First-principles data

Within r2SCAN ΔSCF on r2SCAN+rVV10 geometries, a surface Ti atom (bonded to 5 N, and to O of the adsorbate; level with the adsorbate-free surface's top heavy atom; one of 2 alike) beside intact adsorbed CO2 on bare TiN (100) substrate (adsorbed at an areal density of 0.86/nm²) (remark: its lab check passed, but had no case like this; its calibration, in a metal, may not carry over) is found to have a Ti 2p3/2 BE (vs. E<sub>F</sub>, one-point calibration to experiment) of 455.04 eV.
A surface Ti atom (bonded to 8 Si, and to F of the adsorbate; level with the adsorbate-free surface's top heavy atom) beside intact adsorbed hexafluoroacetylacetone (enol) on clean C54 TiSi<sub>2</sub>(001) surface (adsorbed at an areal density of 0.64/nm²) was studied in r2SCAN ΔSCF on r2SCAN+rVV10 geometries (remark: its lab check passed, but had no case like this; the thin slab distorts; the surface is metastable, as it has a lower form; its calibration, in a metal, may not carry over), where its Ti 2p3/2 BE (vs. E<sub>F</sub>, one-point calibration to experiment) equals 453.89 eV.
A Ti atom (in C9H21O6Ti; bonded to 3 O, and to 2 O of the surface) of the adsorbed product of the step O-Ti(OiPr)3* + O3 → O-Ti(OiPr)2(OCMe2-OOOH)* (earlier: Ti(OiPr)4 binds at O-H and loses OiPr as iPrOH) on hydroxylated anatase TiO<sub>2</sub> (001) facet with 4.7 singly coordinated OH groups per nm² (adsorbed at an areal density of 0.78/nm²) was studied in PBEsol ΔSCF on r2SCAN+rVV10 geometries (remark: its lab check passed, but had no case like this; the real surface's full reconstruction is left out; its calibration, in a metal, may not carry over; the product may have lower forms; less sure for a transition metal in a compound), where its Ti 2p3/2 XPS peak position on a binding-energy scale zeroed at the adsorbate-free surface's vacuum level and calibrated with one measured line equals 462.26 eV.
Within LAK ΔSCF on r2SCAN geometries, a Ti atom (bonded to 5 O at 1.86 to 2.17 Å and 1 N at 2.24 Å; 4.7 Å from the defect's centre; 2.2 Å into the amorphous HfO2 from the electrode's outer plane) at F on N's site (in the electrode's outer plane) in a stack of metal-insulator-metal stack (amorphous HfO<sub>2</sub>, TiN(001) electrodes, O excess of 5.2 atoms/nm²) (remark: atoms' shifts narrowly missed their lab check; one small model of the interface; the stack has a lower, rebuilt form; includes a wider rearrangement of the stack; atoms move off their sites; a final state screened by an electron from the metal, up to 1 eV under the poorly screened one) is found to have a Ti 2p3/2 BE (vs. E<sub>F</sub>, calibrated to one measured line) of 456.41 eV and a Ti 2p CLS vs. the average BE in the defect-free electrode interior of 1.48 eV.